First-principles data

MoNaF<sub>6</sub> (001) surface (Fm-3m), film 8.3 angstroms in thickness / optB88-vdW (remark: doubtful: it includes the strain energy of another functional's geometry) / surface formation energy: 0.18 J m-2
PbZnF<sub>6</sub> (10-10) surface (R-3), film 4.6 angstroms in thickness / HSE06 (remark: doubtful: it includes the strain energy of another functional's geometry) / surface formation energy: 0.50 J m-2
InAu<sub>2</sub> (100) surface (Cmc2<sub>1</sub>), film 4.4 angstroms in thickness / HSE06 (remark: doubtful: it includes the strain energy of another functional's geometry) / surface formation energy: 0.66 J m-2
K<sub>2</sub>CsAt<sub>3</sub> (10-10) surface (P-3m1), film 13.5 angstroms in thickness / PET-MAD-S 1.6+D3(BJ) (machine-learned potential) / surface formation energy: 0.28 J m-2
La5PtZn4 (P4/mmm), (110) surface, 5.2 Å film / PET-OMAD-S (machine-learned potential) (remark: doubtful: the cells may differ in a second way, such as a distortion that only some of them made, so their differences needn't come from the stated change) / surface formation energy: 0.74 J m-2
Cs3PtO4 (I4/mmm), (100) surface, 6.7 Å film / SOGGA (remark: doubtful: it includes the strain energy of another functional's geometry) / surface formation energy: 0.34 J m-2
Al<sub>7</sub>Ag<sub>4</sub> (001) surface (C2/m), film 13.1 angstroms in thickness / HSE06 (remark: doubtful: it includes the strain energy of another functional's geometry) / surface formation energy: 1.04 J m-2
CuNi<sub>2</sub>Mo (110) surface (P4/mmm), film 3.7 angstroms in thickness / SevenNet-0 (machine-learned potential) / surface formation energy: 2.04 J m-2
ZnScMg<sub>2</sub> (110) surface (P4mm), film 4.4 angstroms in thickness / HSEsol (remark: doubtful: it includes the strain energy of another functional's geometry) / surface formation energy: 0.99 J m-2
PtSrBa (11-20) surface (P3m1), film 11.0 angstroms in thickness / r2SCAN / surface formation energy: 0.56 J m-2
Pt<sub>6</sub>Rh<sub>2</sub>Ru (010) surface (C2/m), film 7.7 angstroms in thickness / r²SCAN+SOC (remark: doubtful: it includes the strain energy of another functional's geometry) / surface formation energy: 2.30 J m-2
Co<sub>7</sub>Nb<sub>2</sub> (001) surface (C2/m), film 11.7 angstroms in thickness / HSE06 (remark: doubtful: it includes the strain energy of another functional's geometry) / surface formation energy: 2.23 J m-2
MgLaPt (P4/nmm), (100) surface, 6.3 Å film / MACE-MPA-0 (machine-learned potential) / surface formation energy: 0.86 J m-2
MgPb3SnS5 (R3m), (11-20) surface, 4.0 Å film / PET-MAD-S 1.6 (machine-learned potential) / surface formation energy: 0.18 J m-2
Ti2SnN (R3m), (11-20) surface, 4.6 Å film / LDA (remark: doubtful: it includes the strain energy of another functional's geometry) / surface formation energy: 1.89 J m-2
AlInScN<sub>3</sub> (010) surface (C2/c), film 14.0 angstroms in thickness / TM (remark: doubtful: it includes the strain energy of another functional's geometry) / surface formation energy: 2.39 J m-2